r²SCAN+rVV10 gives MnGaI (#164) a density ρ of 5.61 g/cc, an energy above the lowest-energy combination of other phases of 228 meV/atom, a cohesive energy E_c of 2.92 eV atom⁻¹ and a density of states at the Fermi level of 0.24 per eV per atom.
Experimentally, Rb2O2 (Immm) has a density of 3.8 g/cm³ (orthorhombic, 298 K). DFT-r2SCAN predicts that Rb2O2 (Immm) has a density ρ of 3.81 g/cc, an energy above the lowest-energy combination of other phases of -93 meV/atom and a cohesive energy E_c of 2.92 eV atom⁻¹.
DFT-r2SCAN gives CsAlTiO4 (#216) a density ρ of 3.25 g/cc, an energy above the lowest-energy combination of other phases of 30 meV/atom and a cohesive energy E_c of 5.95 eV atom⁻¹.
DFT-r2SCAN predicts that RhPd4Zn5 (P4/mmm) has a density ρ of 10.32 g/cc, an energy above the lowest-energy combination of other phases of 11 meV/atom, a cohesive energy E_c of 3.50 eV atom⁻¹ and a density of states at the Fermi level of 0.27 per eV per atom.
DFT-r2SCAN gives KTi4As5 (#187) a density ρ of 5.09 g/cc, an energy above the lowest-energy combination of other phases of 52 meV/atom, a cohesive energy E_c of 4.31 eV atom⁻¹ and a density of states at the Fermi level of 0.63 per eV per atom.
DFT-r2SCAN gives RbScSiO4 (P31c) a density ρ of 3.04 g/cc, an energy above the lowest-energy combination of other phases of 32 meV/atom and a cohesive energy E_c of 6.07 eV atom⁻¹.
As measured, FeOCl (Pmmn) has a density of 3.606 g/cm³ (single crystal, X-ray density). r²SCAN+rVV10 predicts that ferric oxychloride (FeOCl) (#84) has a density ρ of 3.86 g/cc and a cohesive energy E_c of 4.47 eV atom⁻¹.
r²SCAN+U gives TlFe2F7 (P4/mbm) a density ρ of 5.06 g/cc and an energy above the lowest-energy combination of other phases of 9 meV/atom.
r²SCAN+U gives HfVF6 (Fm-3m) a density ρ of 4.22 g/cc and an energy above the lowest-energy combination of other phases of -1 meV/atom.
DFT-r2SCAN predicts that Ar2NaIF6 (#225) has a density ρ of 3.25 g/cc, an energy above the lowest-energy combination of other phases of 58 meV/atom and a cohesive energy E_c of 2.31 eV atom⁻¹.
Experiment gives NbN (hexagonal) a density of 8.4 g/cm³. Experiment gives NbN (phase not stated) a cohesive energy of 7.51 eV per atom. DFT-r2SCAN predicts that WC-type NbN (P-6m2) has a density ρ of 8.17 g/cc, an energy above the lowest-energy combination of other phases of 6 meV/atom, a cohesive energy E_c of 6.94 eV atom⁻¹ and a density of states at the Fermi level of 0.08 per eV per atom.
Experiment gives RbMnBr3 (CsNiCl3 type, P63/mmc) a density of 4 g/cm³ (X-ray diffraction). DFT-r2SCAN gives rubidium manganese tribromide (RbMnBr3) (#221) a density ρ of 4.16 g/cc, an energy above the lowest-energy combination of other phases of 22 meV/atom and a cohesive energy E_c of 3.14 eV atom⁻¹.
DFT-r2SCAN gives Na3BiO4 (#65) a density ρ of 5.50 g/cc and a cohesive energy E_c of 3.60 eV atom⁻¹.
r²SCAN+rVV10 gives K3BSe3 (P21/m) a density ρ of 2.98 g/cc, an energy above the lowest-energy combination of other phases of 14 meV/atom and a cohesive energy E_c of 3.52 eV atom⁻¹.
DFT-PBE predicts that Fe2MoO6 (#139) has a density ρ of 1.89 g/cc and a cohesive energy E_c of 5.45 eV atom⁻¹.
r²SCAN+rVV10 gives Be(NH2)Br (#17) a density ρ of 2.80 g/cc, an energy above the lowest-energy combination of other phases of 1 meV/atom and a cohesive energy E_c of 3.85 eV atom⁻¹.
r²SCAN+U predicts that Li2AlCrO4 (#12) has a density ρ of 3.89 g/cc and an energy above the lowest-energy combination of other phases of 5 meV/atom.
DFT-r2SCAN gives L12 ScPd3 a density ρ of 9.64 g/cc, an energy above the lowest-energy combination of other phases of -56 meV/atom, a cohesive energy E_c of 4.95 eV atom⁻¹ and a density of states at the Fermi level of 0.59 per eV per atom.
DFT-r2SCAN gives ZrIrP (#62) a density ρ of 11.32 g/cc, an energy above the lowest-energy combination of other phases of -64 meV/atom, a cohesive energy E_c of 6.65 eV atom⁻¹ and a density of states at the Fermi level of 0.13 per eV per atom.
DFT-r2SCAN predicts that Li2Cd2Se3 (#115) (non-spin-polarized) has a density ρ of 4.66 g/cc and a cohesive energy E_c of 2.87 eV atom⁻¹.
r²SCAN+rVV10 gives Ta2O2N (#164) a density ρ of 11.88 g/cc, an energy above the lowest-energy combination of other phases of 311 meV/atom, a cohesive energy E_c of 7.47 eV atom⁻¹ and a density of states at the Fermi level of 0.25 per eV per atom.
r²SCAN+rVV10 gives BaCaI3 (#36) a density ρ of 4.56 g/cc, an energy above the lowest-energy combination of other phases of 87 meV/atom and a cohesive energy E_c of 3.49 eV atom⁻¹.
DFT-r2SCAN predicts that Th(CO3)(TeO3) (#14) has a density ρ of 5.56 g/cc, an energy above the lowest-energy combination of other phases of 17 meV/atom and a cohesive energy E_c of 5.89 eV atom⁻¹.
r²SCAN+rVV10 predicts that cesium arsenic bromide (Cs3As2Br9) (#164) has a density ρ of 4.46 g/cc, an energy above the lowest-energy combination of other phases of -55 meV/atom and a cohesive energy E_c of 2.80 eV atom⁻¹.